Calculated properties

r2SCAN+U predicts that Cl8 Cu2 Na1 U1 (space group P-1, No. 2) has a volume of 26.6 Å³/atom.